Computed values

[r2SCAN+rVV10] α-quartz SiO₂(10-10) slab with vicinal silanols at 7.6 per nm², band of the Si-O stretch of OH bonded to Si (the lower in wavenumber of 2 such; 3 modes per cell) at the reacting site before the step O-H* + HfCl4 → O-HfCl3* + HCl, 1.3 nm² cell (remark: such values missed their lab check in r2SCAN+rVV10): harmonic freq. (intensity-weighted avg.) = 906 cm-1, harmonic wavenumber with deuterium substituted for hydrogen = 901 cm-1